Calculated properties

According to r2SCAN meta-GGA, tetragonal Ti₆InAlN₂ (P4/mmm) has a volumetric mass density of 5.31 g/cm3, an atomisation energy per atom of 5.37 eV per atom and a DOS at EF of 0.75 per eV per atom.